Within DFT (r2SCAN), Y2AsO2 (space group Cmce) is found to have a net magnetization of 0.00 Bohr magnetons per atom.
Within r²SCAN+rVV10, SrPdAs (space group No. 194) is found to have a net magnetization of 0.00 Bohr magnetons per atom.
Mg5OsP2H6 (space group R-3m) was studied in DFT (r2SCAN), where its net magnetization equals 0.00 Bohr magnetons per atom.
Within DFT (r2SCAN), LaTi3SnSb3 (space group No. 69) is found to have a net magnetization of 0.00 Bohr magnetons per atom.
Within r²SCAN+D4, YOCl (space group No. 59) is found to have a net magnetization of 0.00 Bohr magnetons per atom.
CsAc2Ag5Au (space group No. 187) was studied in DFT (r2SCAN), where its net magnetization equals 0.00 Bohr magnetons per atom.
Li5O2(OH) (space group P-1) was studied in DFT (r2SCAN), where its net magnetization equals 0.00 Bohr magnetons per atom.
Within DFT-LDA, Cs2Pd4In3 (space group No. 164) is found to have a net magnetization of 0.00 Bohr magnetons per atom.
Within DFT (r2SCAN), K2NiAs2 (space group No. 63) is found to have a net magnetization of 0.00 Bohr magnetons per atom.
Within rev-vdW-DF2, ordered GaSe0.5S0.5 (space group No. 160) is found to have a net magnetization of 0.00 Bohr magnetons per atom.
Within r²SCAN+rVV10, AgTaTe3 (space group No. 63) is found to have a net magnetization of 0.00 Bohr magnetons per atom.
NaCu2Se2 (space group I4/mmm) was studied in DFT (PBE), where its net magnetization equals 0.00 Bohr magnetons per atom.